Computed values

With HSE06, we obtain for Cl on O's site next to La on Al's site in alpha-Al2O3 (R-3c) (charge 0, spin 1/2, about C1 symmetry, nucleus: Al with 6 O at 1.80 to 2.03 Å, 4.9 Å from the atom with the most spin) (remark: this charge is never the stable one) an aluminum-27 nuclear quadrupole coupling eQV_zz/h of -6.13 MHz, a η_EFG of 0.75, a Voronoi spin population of the atom of 0.008 electrons, a PAW-sphere s spin population of the atom of 0.004 electrons, a Np↑ − Np↓ in the atom's PAW sphere of 0.002 electrons and a d contribution to the site's PAW-sphere spin magnetisation of 0.001 electrons.